Simulation summary

compound & system & theory & remark & energy relative to the bulk monoclinic (P21/c) phase and free H2O at 0 K [meV per cation] \\
\hline
a free-standing (101) film of 8 cation layers cut from monoclinic (P21/c) ZrO2 & with 3 H2O taken up on each face per 42 Å² cell & r2SCAN+rVV10 & not checked against measurements & 21.2 \\
vacuum-separated Hf0.5Zr0.5O2 (001) slab containing 8 cation planes and constructed from the tetragonal structure (space group P42/nmc) & indexed with a = 3.6 Å, b = 3.6 Å, c = 5.2 Å, alternating Hf/Zr layers, coverage of 2 H2O per 26 Å² surface cell on each side & PBEsol on r2SCAN+rVV10 geometries & not checked against measurements; it may have no barrier to the lower form; only metastable & 82.9 \\